First-principles data

Task: estimate the PBE result for BaSrTi₂O₆ (P4/mmm) (uniaxial [001] strain of +0.5%).
Answer: energy difference ΔE with respect to the unstrained lattice 0.233 meV/atom and longitudinal stress in uniaxial tension (+) or compression (−) 1.194 GPa

Q: What does r2SCAN give for 2H delafossite CuGaO₂ ((0001) biaxial strain, ε = +2%)?
A: The energy difference ΔE with respect to the unstrained lattice is 8.001 meV/atom and the mean in-plane stress σ∥ (positive = tensile) is 5.677 GPa.

Q: What does SevenNet-0 (machine-learned potential) give for SnSi₃ (P-4m2) (+2% (110) biaxial strain, out-of-plane dimension fixed)?
A: The energy difference ΔE with respect to the unstrained lattice is 8.227 meV/atom and the mean in-plane stress σ∥ (positive = tensile) is 2.741 GPa.

Q: What does PBEsol give for β-Si3N4 (P63/m) (+2% biaxial strain in the (10-10) plane, other dimensions held) (remark: doubtful)?
A: The energy difference ΔE with respect to the unstrained lattice is 14.49 meV/atom.